{"compound": "La-Pt-In compound LaPtIn", "space_group": "No. 189", "system": "at the r2SCAN equilibrium geometry", "method": "LAK", "average carrier speed at the Fermi level [×10⁵ m/s]": 4.17}
{"compound": "polar orthorhombic (Pca21) ZrO2 with Gd on 6.25% of the cation sites, Ga on 6.25% of the cation sites and compensating vacancies on 3.12% of the O sites", "system": "stress-free, one quasi-random Zr28Gd2Ga2O62 cell", "method": "r2SCAN+rVV10", "effective coordination number (ECN) of Gd": 6.7, "mean Gd bond length [Å]": 2.306, "effective coordination number (ECN) of Zr": 6.5, "mean Zr bond length [Å]": 2.138, "effective coordination number (ECN) of Ga": 4.9, "mean Ga bond length [Å]": 1.957}
{"compound": "AlFI3 on the γ-TiAl(110) surface terminated by Al", "method": "r2SCAN+rVV10//rev-vdW-DF2", "remark": "the same calculation in rev-vdW-DF2 missed its lab check; the slab's lower magnetic state isn't used", "formation energy w.r.t. Al(s) + HF(g) + HI(g) + H2(g) [eV]": -6.50}
{"compound": "monoclinic HfO2(010) slab contacted on both sides by TiN(001), with a surplus of 3.7 O atoms nm⁻²", "system": "O atom (bonded to 1 Ti at 1.82 Å and 1 Hf at 1.95 Å with an angle of 119°; 1.9 Å into the monoclinic HfO2(010) from the electrode's outer plane) in a stack", "method": "r2SCAN", "remark": "one small model of the interface", "ground-state QTAIM charge of O [e]": -1.20, "electron gain on the core-hole atom in bands within about 1 eV of the Fermi level": 0.00}
{"compound": "gaseous Mg(iPr)Cl", "system": "name: chloro(isopropyl)magnesium", "method": "binary-encounter-Bethe (BEB) theory on Hartree-Fock orbitals with an ωB97M-V threshold", "remark": "not checked against measurements", "total electron impact ionisation cross-section at 10 eV [Å²]": 0.249, "total electron impact ionisation cross-section at 12 eV [Å²]": 0.698, "total electron impact ionisation cross-section at 15 eV [Å²]": 2.41, "total electron impact ionisation cross-section at 20 eV [Å²]": 5.86, "total electron impact ionisation cross-section at 30 eV [Å²]": 10.4, "total electron impact ionisation cross-section at 50 eV [Å²]": 13.8}
{"compound": "a shorted capacitor of wurtzite Al0.67Sc0.33N (0001) between Au(111) electrodes", "system": "8 cation planes thick, ordered alloy with zigzag chains of the rarer cation, fcc Au strained to fit the film, abrupt single-domain model", "method": "r2SCAN+rVV10", "remark": "not checked against measurements; an electrode reconstructed", "film-center-to-bulk ratio of out-of-plane polarization [%]": 95}
{"compound": "amorphous In-Ga-Zn oxide (In:Ga:Zn = 2:1:1)", "system": "11 non-hydroxyl O atoms (those within 4 Å of the defect) at interstitial H (charge +1; as a hydroxyl; nearest metals Zn at 2.4 Å, Ga at 2.5 Å, In at 2.7 Å, Zn at 2.8 Å and Ga at 3.1 Å)", "method": "r2SCAN", "remark": "not checked against measurements; a learned potential made the glass; without the cell's charged background, about 0.2 eV higher per unit of positive charge", "mean O 1s binding energy shift in the initial-state approximation, relative to the same atoms without the defect [eV]": 0.09}
{"compound": "transfer of one hydrogen atom from adsorbed CHNH2 to the Mo/N-terminated β-Mo2N(001) surface to leave adsorbed CHNH", "method": "r2SCAN+rVV10//rev-vdW-DF2", "remark": "the same calculation in rev-vdW-DF2 missed its lab check", "transition-state energy relative to the adsorbed reactant [eV]": 0.81}
{"compound": "the reaction MoH2Cp2* + H* → MoH2(Cp)* + CpH* on Si-terminated Mo3Si(110)", "method": "optB88-vdW//rev-vdW-DF2", "remark": "this method puts whole depositions too far uphill", "energy of reaction with all species adsorbed separately [eV]": -1.52}
{"compound": "fully passivated Ge(100)-2×1 with one SH on each dimer atom along one side of the row and one H on each along the other", "system": "band of the Ge-H stretch of GeH bonded to three Ge (4 modes per cell), 1.3 nm² surface cell", "method": "r2SCAN+rVV10", "ω_harm (lowest mode of the band) [cm^-1]": 2056, "maximum harmonic wavenumber among the band's modes [cm^-1]": 2080}
{"compound": "AlMe3 adsorbed on amorphous InGaZnO4 with 6.9 OH per nm²", "system": "coverage 0.86 × 10¹⁴ cm⁻², molecular state", "method": "RPBE-D3//r2SCAN+rVV10", "remark": "not checked against measurements; one small patch, and a learned potential made the glass; the surface is metastable, as it has a lower form; at best metastable, as a reacted form is lower in r2SCAN+rVV10", "adsorption energy referenced to half a gas-phase Al2Me6 dimer [eV]": -1.06}
{"compound": "amorphous In-Ga-Zn-O (In:Ga:Zn = 5:1:6)", "system": "O atom (bonded to 2 In and 2 Zn; 3.49 Å from the defect) at an O vacancy (charge +2; the missing O was bonded to 3 In; nearest metals In at 2.3 Å, In at 2.5 Å, In at 3.0 Å, In at 3.2 Å and In at 3.3 Å)", "method": "LAK on r2SCAN geometries", "remark": "such values missed their lab check; a learned potential made the glass; includes a lasting rearrangement of the glass", "nuclear quadrupole coupling constant C_Q of ¹⁷O [MHz]": -1.51}